Simulation summary

crystal & symmetry & system & method & remark & result & measured \\
\hline
Ag$_6$SiO$_4$(SO$_4$) & #141 & - & HSE06 & - & calculated smallest valence-to-conduction band separation at the same k-point 0.91 eV & - \\
gamma′-Ni$_3$Al(111) slab & - & - & the study of adsorption in BEEF-vdW (on RPBE's structures) & - & BEEF-vdW ensemble spread of the H* binding energy 0.09 eV; BEEF-vdW ensemble spread of the O* binding energy 0.25 eV; spread of the difference between the H* and O* binding energies across the BEEF-vdW ensemble 0.28 eV & - \\
hexagonal MnAs & - & - & r²SCAN & - & maximum on-site magnetic moment 3.74 μ_B; saturation magnetization 1.23 T; magnitude of the spin polarization at the Fermi level 8 %; ferromagnetic stabilization energy relative to the lowest competing magnetic order 75 meV per magnetic atom & ordered moment 2.7 μB (powder, for Mn, 293 K, form factor extrapolated to H = 0, neutron diffraction), saturation magnetisation 0.842 T (hexagonal) \\
Ba$_6$PtTi$_5$O$_{18}$ & #156 & - & HSE06 & - & calculated VBM–CBM gap 3.48 eV & - \\
Hf7RhPd16Sn8 & Fm-3m & - & r²SCAN & - & enthalpy of formation -0.66 eV atom⁻¹ & - \\
Dy$_3$S$_2$ & #166 & - & r²SCAN & - & modulus of rigidity 47 GPa; elastic modulus (E) 117 GPa & - \\
CdHfO$_3$ & #148 & neutral missing O atom (v$_\text{O}$), O-rich & r²SCAN & - & energy of formation 5.15 eV & - \\
YGa$_6$(201) slab & #125 & - & RPBE & - & adsorption energy of intact CO$_2$ (RPBE) -0.14 eV & - \\
CdP$_2$ & #33 & - & r2SCAN+rVV10 & - & modulus of rigidity 30 GPa; elastic modulus (E) 77 GPa & - \\
ordered CdSiAs$_{0.5}$P$_{1.5}$(101) slab & #5 & - & r²SCAN & - & E$_{surf}$ 0.78 J/m2 & - \\
MgAl$_2$SiN$_4$ & #31 & - & r2SCAN+rVV10 & - & V/N 10.5 A^3/atom & - \\
Sb$_4$Te$_3$ & #166 & - & r2SCAN+D4 & - & bulk modulus 31 GPa & - \\
Cd$_3$BeTe$_4$ & #215 & - & evGW0 from r2SCAN & - & evGW0 direct band gap 2.48 eV & - \\
YCrB$_4$ & #55 & - & r2SCAN+rVV10 & - & maximum on-site magnetic moment 1.63 μ_B; saturation magnetization 0.00 T; magnitude of the spin polarization at the Fermi level 0.00 %; ferromagnetic stabilization energy relative to the lowest competing magnetic order -219 meV per magnetic atom & - \\
Fe$_5$Co$_3$ & #229 & - & r²SCAN & - & V/N 11.4 A^3/atom & - \\
PrAgAs$_2$(411) slab & #62 & slab: large & r²SCAN & - & r2SCAN E$_{ad}$(OH) -0.56 eV & - \\
SrSn3Se4 & R-3m & (01-15) surface, slab: large & the study of adsorption in HSE06+D4 (starting from r2SCAN's structures) & - & HSE06-D4 adsorption energy of CO -0.39 eV & - \\
Cu$_2$AgSn(21$\bar{3}$0) slab & #194 & - & r²SCAN & - & E$_{surf}$ 0.96 J/m2 & - \\
NbWS4 & Pm & - & r2SCAN+D4 & - & modulus of rigidity 36 GPa; elastic modulus (E) 88 GPa & - \\
Bi$_3$InNb$_{12}$O$_{36}$ & #8 & - & r2SCANh & - & V/N 12.6 A^3/atom & - \\
NiOsSb4 & P21 & - & r²SCAN & - & crystallographic density D$_x$ 9.40 g/cc; formation energy with respect to competing phases 43 meV per atom; cohesion energy 3.92 eV atom⁻¹; electronic DOS g(E$_F$) 0.04 per eV per atom & - \\
Zr$_3$TeCl$_7$ & #156 & - & r2SCAN+rVV10 & the magnetic order is undecided & magnetization M 0.27 μB per atom & - \\
Nb$_5$Ga$_2$Sb(213) slab & #140 & - & the study of adsorption in HSE06 (starting from r2SCAN's structures) & - & HSE06 adsorption energy of O -2.909 eV & - \\
BiInO4 & P2/c & (11-1) surface & HSE06, as a correction to r2SCAN+rVV10 & about 0.7 eV less on a face of like energy; a learned potential puts a cut that couldn't be used 0.18 J/m² lower & HSE06 ionization potential 8.82 eV; hybrid-functional (HSE06) electron affinity at the most stable facet 7.37 eV & - \\